{"compound": "orthorhombic thallium niobium oxide (Tl₃NbO₄)", "space_group": "Imm2, No. 44", "system": "at 4 GPa", "method": "HSE06", "calculated band gap [eV]": 2.84}
{"compound": "rhombohedral strontium tin telluride (Sr₄SnTe₅)", "space_group": "R3̄m, No. 166", "method": "HSE06", "calculated band gap [eV]": 1.98}
{"compound": "rhombohedral scandium lead tin oxide (Sc₂PbSnO₆)", "space_group": "R3, No. 146", "method": "TASK", "calculated band gap [eV]": 3.58}
{"compound": "rhombohedral intermetallic MgSrPdAg", "space_group": "R3m, No. 160", "method": "LDA", "calculated band gap [eV]": 0.00}